Simulation summary

Task: estimate the r²SCAN result for Au2TiZn6 in C2/m.
Answer: field gradient Vzz (Au) 17.5 ×10²¹ V/m² and field gradient's asymmetry (Au) 0.19

Task: estimate the r²SCAN result for Pt2SrZr2 in I4/mmm.
Answer: field gradient Vzz (Pt) -23.0 ×10²¹ V/m² and field gradient's asymmetry (Pt) 0.00

Task: estimate the r²SCAN result for AuCa4Ge3 in Pmm2.
Answer: field gradient Vzz (Au) 31.2 ×10²¹ V/m², field gradient's asymmetry (Au) 0.81, quadrupole coupling size (Au) 413 MHz and highest NQR line (Au) 228 MHz

Q: What does r²SCAN give for CrFe2Ir in I4/mmm?
A: The field gradient Vzz (Ir) is -15.4 ×10²¹ V/m², the field gradient's asymmetry (Ir) is 0.00, the quadrupole coupling size (Ir) is 303 MHz and the highest NQR line (Ir) is 151 MHz.